First-principles data

Compound & System & Theory & Remark & Pair binding energy for Fermi level at the host's own trapped hole's level (energy released on pairing) [eV] \\
\hline
monoclinic HfO2 & defect pair of In incorporated on the Hf sublattice and Nb incorporated on the Hf sublattice (InHf–NbHf) & HSE06 & the host may rearrange around In_Hf(+1) & -0.11 \\